First-principles data

Fe(OH)3 in R3c was studied in r²SCAN+U+rVV10, where its calculated E_gap equals 3.05 eV.